{"formula": "AlInO₃", "sg": "#161", "xc": "GGA-PBE", "directionally averaged hole effective mass (harmonic mean) [m_0]": 2.684}
{"formula": "ordered Na₀.₇₅Li₀.₂₅S", "sg": "#164", "case": "(0001) in-plane biaxial strain of +1.2%", "xc": "GGA-PBEsol", "remark": "doubtful", "directionally averaged hole effective mass (harmonic mean) [m_0]": 1.213}
{"formula": "GaAl₃AsSb₃", "sg": "#8", "case": "(100) in-plane biaxial strain of +1%", "xc": "LDA", "directionally averaged hole effective mass (harmonic mean) [m_0]": 0.118, "ΔE vs. the undeformed cell [meV/atom]": 2.165, "average of the two in-plane principal stresses (tension taken as positive) [GPa]": 1.252}
{"formula": "KNaH2Te2", "sg": "Pm", "case": "+2.4% uniaxial strain along [010]", "xc": "WC", "directionally averaged hole effective mass (harmonic mean) [m_0]": 0.545, "ΔE vs. the undeformed cell [meV/atom]": 0.404, "axial stress under uniaxial loading (tensile positive) [GPa]": 0.135}
{"formula": "HfP2S6", "sg": "Fdd2", "case": "+1% biaxial strain in the (001) plane", "xc": "r²SCAN", "directionally averaged hole effective mass (harmonic mean) [m_0]": 1.676, "ΔE vs. the undeformed cell [meV/atom]": 0.224, "average of the two in-plane principal stresses (tension taken as positive) [GPa]": 0.205}
{"formula": "BAl₅N₅P", "sg": "#156", "xc": "GGA-PBEsol", "directionally averaged hole effective mass (harmonic mean) [m_0]": 0.394}
{"formula": "TiSi₃O₈", "sg": "#156", "case": "(10-10) in-plane biaxial strain of +1.5%", "xc": "r²SCAN", "directionally averaged hole effective mass (harmonic mean) [m_0]": 1.466, "ΔE vs. the undeformed cell [meV/atom]": 4.840, "average of the two in-plane principal stresses (tension taken as positive) [GPa]": 2.942}
{"formula": "HfSiO₄", "sg": "#26", "xc": "GGA-PBE", "remark": "doubtful", "directionally averaged hole effective mass (harmonic mean) [m_0]": 2.259}